LaPb₃(100) grown on HfO₂(001) (Pbca) | r²SCAN+rVV10 (remark: this method failed a lab check: work of separation) | work of separation per unit area: 1.65 J/m2